compound	space group	system	functional	surface energy σ [J m⁻²]
ZnSc<sub>2</sub>(100) slab	I4/mmm	9.8 Å thick	GGA-PBEsol	1.4
Sr<sub>2</sub>Sb(100) slab	I4/mmm	7.4 Å thick	PET-MAD-S 1.6 (machine-learned potential)	0.5
Sn<sub>2</sub>Ge<sub>3</sub>SeTe<sub>4</sub>(100) slab	Imm2	4.2 Å thick	r²SCAN	0.2
Pd<sub>6</sub>LaTe<sub>2</sub>(100) slab	I4mm	4.1 Å thick	r²SCAN	0.9